Calculated properties

Q: What does r²SCAN+D4 give for a (100)-oriented NaBeP surface [P4/nmm] (13.1 Å thick)?
A: The electron affinity is 2.02 eV.

Q: What does HISS give for a (11$\bar{2}$0) slab of zinc fluorotitanate (ZnTiF$_{6}$) [R$\bar{3}$] (13.3 Å thick)?
A: The electron affinity is 6.09 eV.

Task: estimate the HSEsol result for the (001) surface of SiGe [Fmmm] (14.6 Å film, hydrogen-capped).
Answer: electron affinity 3.63 eV

Task: estimate the HSE12s result for Ni substituting for Li in a sheet of LiH2N (12.5% Ni) (remark: doubtful).
Answer: electron affinity 1.32 eV

Task: estimate the DFT-PBEsol result for a (10$\bar{1}$0)-oriented slab of rubidium(I) oxide (Rb$_{2}$O) (ca. 14 Å thick, outermost rubidium exchanged for potassium).
Answer: electron affinity 1.56 eV

Task: estimate the DFT-HSE06 result for a (100)-oriented YTaN$_{2}$O surface [Pnma] (5.7 Å thick).
Answer: electron affinity 2.12 eV

Q: What does r²SCAN+D4 give for a (001)-oriented GaAlP$_{2}$ surface [P2$_{1}$/m] (12.9 Å thick)?
A: The electron affinity is 3.81 eV.

Q: What does DFT-r2SCAN give for a (111)-oriented Ra$_{2}$Si surface [Fm$\bar{3}$m] (9.3 Å thick)?
A: The electron affinity is 1.95 eV.

Task: estimate the PBEsol+SOC result for a sheet of Hf4TiSSe9.
Answer: electron affinity 5.17 eV

Task: estimate the DFT (LDA) result for a (100) film of Mg2TaN3 (about 10 Å thick ({11-20} on the underlying hexagonal axes), with Cd for the outermost Mg).
Answer: electron affinity 3.83 eV

Task: estimate the DFT-HSE06 result for the (001) surface of NaSO2 [P2/c] (5.8 Å film).
Answer: electron affinity 1.34 eV

Task: estimate the DFT (LDA) result for a sheet of BiNO4 [Aem2] (1 layer).
Answer: electron affinity 5.71 eV

Q: What does DFT-HSE06 give for a two-dimensional (2D) nanosheet of Tl$_{4}$ZrSe$_{4}$ [C2/m] (1 layer thick)?
A: The electron affinity is 3.07 eV.

Task: estimate the DFT (LDA) result for a (001)-oriented CaMgGe surface [P4/nmm] (14.6 Å thick).
Answer: electron affinity 2.29 eV

Task: estimate the r²SCAN+D3(BJ) result for a two-dimensional (2D) nanosheet of Sb$_{2}$SSeI$_{2}$ [Pm] (3 ML) (remark: doubtful).
Answer: electron affinity 4.28 eV

Task: estimate the N12-SX result for a (10$\bar{1}$0) slab of potassium azide (KN$_{3}$) [R$\bar{3}$m] (10.7 Å thick).
Answer: electron affinity 1.98 eV

Q: What does DFT-r2SCAN give for W substituting for Mo (8-fold site) in a sheet of MoSTe (1 in 12)?
A: The electron affinity is 4.07 eV.

Task: estimate the DFT-PBEsol result for a (010)-oriented K$_{3}$Na$_{2}$I$_{5}$ surface [Immm] (10.3 Å thick).
Answer: electron affinity 1.87 eV

Task: estimate the DFT (LDA) result for a (110)-oriented BaScAuTe$_{3}$ surface [Cmcm] (12.5 Å thick) (remark: doubtful: the cells may differ in a second way, such as a distortion that only some of them made, so their differences needn't come from the stated change).
Answer: electron affinity 4.17 eV

Q: What does DFT-r2SCAN give for a (010)-oriented HgZn$_{3}$Te$_{4}$ surface [Cm] (4.4 Å thick)?
A: The electron affinity is 3.30 eV.

Q: What does DFT-r2SCAN give for the (100) face of tetragonal Rb2NaLaF6 [I4/m] (6.3-Å-thick slab)?
A: The electron affinity is 1.06 eV.

Task: estimate the rVV10 result for a two-dimensional (2D) nanosheet of TiMo$_{2}$S$_{3}$Se$_{3}$ [Cm] (2 ML) (remark: doubtful).
Answer: electron affinity 5.77 eV

Task: estimate the DFT-r2SCAN result for a (100)-oriented SrTe$_{3}$ surface [P$\bar{4}$2$_{1}$m] (11.6 Å thick).
Answer: electron affinity 4.29 eV

Q: What does r²SCAN+D3(BJ) give for the (100) surface of ZnVO3 [Pnma] (5.1 Å film)?
A: The electron affinity is 4.10 eV.